Task: estimate the r2SCAN+U result for GeWF6 [R-3].
Answer: distance to the next valence band of its spin 0.03 eV

Task: estimate the DFT-r2SCAN result for Ba2CaPt2 [Immm].
Answer: electrons per atom (filled shells, Ba 5p) 6.0, band centre from the Fermi level (filled shells, Ba 5p) -14.00 eV, electrons per atom (filled shells, Pt 5d) 9.5 and band centre from the Fermi level (filled shells, Pt 5d) -2.72 eV

Q: What does DFT-r2SCAN give for CsCaCuH4 [P21/m]?
A: The calculated least direct gap is 2.88 eV.

Task: estimate the DFT-r2SCAN result for Ho2Ni3B6 [Cmmm].
Answer: electrons per atom (filled shells, Ho 5d) 2.1, band centre from the Fermi level (filled shells, Ho 5d) -3.84 eV, electrons per atom (filled shells, Ni 3d) 8.7, band centre from the Fermi level (filled shells, Ni 3d) -2.65 eV, electrons per atom (filled shells, B 2p) 2.6 and band centre from the Fermi level (filled shells, B 2p) -4.28 eV

Q: What does r2SCAN+U give for Co2O3 [R-3c]?
A: The formation energy is -1.18 eV/atom.

Task: estimate the r2SCAN+rVV10 result for Rb3SrCd2Cl9 [P-3m1].
Answer: electrons per atom (filled shells, Rb 4p) 6.0, band centre from the valence band top (filled shells, Rb 4p) -8.84 eV, electrons per atom (filled shells, Cd 4d) 10, band centre from the valence band top (filled shells, Cd 4d) -6.39 eV, electrons per atom (filled shells, Cl 3p) 5.8 and band centre from the valence band top (filled shells, Cl 3p) -1.07 eV

Q: What does DFT-r2SCAN give for SrAuIn2Ge [I4mm]?
A: The bulk modulus is 60 GPa.

Q: What does DFT-r2SCAN give for Er4Si2O7S3 [I41/amd]?
A: The field gradient Vzz (Si) is 2.78 ×10²¹ V/m² and the field gradient's asymmetry (Si) is 0.94.

Q: What does r2SCAN+U give for PbMnNpO5 [P-1]?
A: The electron mass (at 3° from [111]) is 1.4 m_e, the electron mass (at 15° from [1−10]) is 14 m_e and the electron mass (at 13° from [11−1]) is 28 m_e.

Q: What does DFT-r2SCAN give for LaCu2SnN [Cmcm]?
A: The mean Bader basin volume (La) is 20.0 Å³, the mean Bader basin volume (Cu) is 15.1 Å³, the mean Bader basin volume (Sn) is 24.9 Å³ and the mean Bader basin volume (N) is 12.8 Å³.

Q: What does DFT-r2SCAN give for HoB6 (holmium hexaboride) [Pm-3m]?
A: The absorption of a small sphere in water (400 to 700 nm) is 13 μm²/μm³ and the absorption of a small sphere in water (700 to 1350 nm) is 24 μm²/μm³.

Task: estimate the DFT-r2SCAN result for LaPd4Se2 [P42/mnm].
Answer: electrons per atom (filled shells, La 5d) 2.0, band centre from the Fermi level (filled shells, La 5d) -3.39 eV, electrons per atom (filled shells, La 4f) 0.2, band centre from the Fermi level (filled shells, La 4f) -1.87 eV, electrons per atom (filled shells, Pd 4d) 9.3 and band centre from the Fermi level (filled shells, Pd 4d) -2.65 eV